Simulation summary

Calculations on Nb3Mo3SnSi [R3] with r²SCAN yield an E$_{form}$ of -0.27 eV atom⁻¹.
With r²SCAN+rVV10, we obtain for Gd1 Na1 S2 [R$\bar{3}$m] an E$_{form}$ of -2.11 eV atom⁻¹.
With r²SCAN, we obtain for H4 Na2 Ni1 [I4/mmm] an E$_{form}$ of -0.25 eV atom⁻¹.
Calculations on Dy2 Pt1 Sn1 [P2$_1$/m] with r²SCAN+rVV10 (remark: 4f moments left out) yield a magnetization M of 0.00 μB/atom.